crystal; case; functional; remark; minimum Al–Ru bond length [angstrom]; largest bonded Al–Ru distance [angstrom]; Al-Al bond distance [angstrom]; Al–N(ads) bond length [angstrom]; Al–Si(ads) bond length [angstrom]
bare RuAl(110); "surface Al atom (bonded to 6 Ru and Al, and to N and Si of the adsorbate; 0.2 Å above the adsorbate-free surface's top heavy atom) beside reacted SiH3(NEt2) (split into C4H11NSi (on Al and Ru) and 2 × H (on Ru)), coverage 1.00 per nm²"; r2SCAN+rVV10; other products may be lower; 2.57; 2.69; 2.97; 2.15; 2.60